First-principles data

## Hg3Ge17 [Fd-3m]
r2SCAN+rVV10 results
volume: 22.5 Å³/atom

## NbRuBi [F-43m, #216]
HSEsol results
calculated least direct gap: 2.24 eV
calculated band gap with spin-orbit coupling: 0.99 eV
density: 11.29 g/cm³
energy above competing phases: -1 meV/atom

## BaCaCuGaO3Se [P4/nmm, #129]
HSE06+D3 results
calculated band gap: 1.94 eV

## ZnBeSe2 [Pmc21, #26]
HSEsol results
energy of formation: -0.88 eV/atom

## Sc4TaC4 [R-3m]
r2SCAN meta-GGA results
energy of formation: -0.68 eV/atom

## HfTa2C3 [P63/mcm, #193]
r2SCAN meta-GGA results
energy of formation: -0.80 eV/atom

## Nb3SeS3 [P21/m, #11], (10-1) surface plane
r2SCAN+rVV10 results
surface energy: 0.95 J/m2

## CdGe(SO4)2 [C2/m, #12]
r2SCAN meta-GGA results
energy of formation: -1.38 eV/atom